Simulation summary

In$_{6}$N$_{5}$P [Cm, no. 8] | SevenNet-0 (machine-learned potential) | arithmetic mean of the Voigt and Reuss shear moduli: 32.55 GPa | polycrystalline Young's modulus (Hill): 88.11 GPa